Computed values

* IrPd8 (I4/mmm), (001) surface, 3.9 Å film: vdW-DF2 density of states within about 0.2 eV of the Fermi level 1.694 states/eV per atom
* (0001)-oriented MgGa2 surface (P63/mmc), 13.6 Å film: optB86b-vdW (remark: doubtful: it includes the strain energy of another functional's geometry) surface energy 1.3 J/m²
* Lu2Cu2In (P4/mbm): MACE-MPA-0 (machine-learned potential) energy of formation -0.4 eV per atom
* (101)-oriented Ir3Si surface (I4/mcm), 10.9 Å film: vdW-DF2 (remark: doubtful: it includes the strain energy of another functional's geometry) surface energy 1.7 J/m²